First-principles data

formula & system & method & remark & I$_{IR}$ per cell (E ⊥ surface) [km/mol] \\
\hline
SiO$_2$(101) (α-cristobalite, 4.9 single silanols/nm²) & band of the O-H stretch of weakly hydrogen-bonded OH bonded to Si (one mode per cell) at the reacting site before the step Al-O-H* + Hf(NMe2)4 → Al-O-Hf(NMe2)3* + HNMe2 (earlier: AlMe3 monomer binds at O-H and loses Me as CH4, then H2O replaces the grafted group's Me with OH, releasing CH4 (twice)), 1.6 nm² supercell & r2SCAN+rVV10 & not checked against measurements & 71 \\